First-principles data

Calculations on an O vacancy near the interface of SiO2 on 4H-SiC(11-20) (2.0 Å into the amorphous SiO2 from interface 1, at a site bonded to 2 Si) with DFT-HSE06 (remark: one site in one model; one charge is only metastable; the carrier is trapped on other atoms nearby; this method missed its lab check; includes rebonding) yield an E$_{vert}$(-1 → 0) − E$_V$ in 4H-SiC of 0.60 eV, a lattice relaxation energy following the vertical -1 → 0 transition of 2.73 eV and a ΔQ between the relaxed geometries of charge states 0 and -1 of 7.6 amu^½ Å.